GFN1-xTB (tight binding) predicts that trigonal Ga3P2As (P3m1) (-0.8% (0001) biaxial strain) has an energy relative to the unstrained cell of 1.331 meV/atom and a mean in-plane stress, positive in tension of -1.182 GPa.
rigid-ion Morse (force field) gives monoclinic TiSc2SiO7 (Cm) (+0.5% [100] uniaxial strain) an energy relative to the unstrained cell of 0.082 meV/atom and a uniaxial stress, positive in tension of 0.401 GPa.
GGA-PBEsol predicts that GeSi3C3Sn (P3m1) (+3% biaxial strain in the (0001) plane) (remark: doubtful) has an energy relative to the unstrained cell of 19.25 meV/atom.
rigid-ion Morse (force field) gives GeSiO4 (I41md) (+0.5% biaxial strain in the (001) plane) an energy relative to the unstrained cell of 0.611 meV/atom and a mean in-plane stress, positive in tension of 2.168 GPa.